DFT results

Compound  Case  Functional  Length of the reacting Mo–C bond in the first reactant [Å]  MBO of the reacting Mo–C bond in reactant 1  Mo partial charge in the first reactant (Hirshfeld scheme) [e]  Internuclear distance of the reacting Si–C bond in the second reactant [Å]  Mayer bond order of the reacting Si-C bond in the second reactant  Hirshfeld charge of the reacting Si atom in the second reactant [e]
the gas-phase reaction MoH2Cp2 + Si(CH3)(OSiH3)3 → MoH2(CH3)Cp + Si(OSiH3)3(cyclo[CHCHCHCHCH])  second reactant: a molecular model of a methyl; surface modeled: a low-k organosilicate  ωB97X-D3(BJ)  2.22  2.41  0.35  1.84  1.22  0.57